{"formula": "α-magnesium sesquicarbide (0 0 1)", "case": "3.7 Å film", "xc": "DFT-HSE06", "mean NN distance [Å]": 1.617, "extent of the slab's atomic coordinates along the surface normal [Å]": 1.757, "shortest interatomic distance [Å]": 1.314}
{"formula": "Au3Sn2Bi2 (1 1 0)", "sg": "C2/m", "case": "4.0 Å film", "xc": "DFT-r2SCAN", "mean NN distance [Å]": 2.763, "extent of the slab's atomic coordinates along the surface normal [Å]": 2.335, "shortest interatomic distance [Å]": 2.715}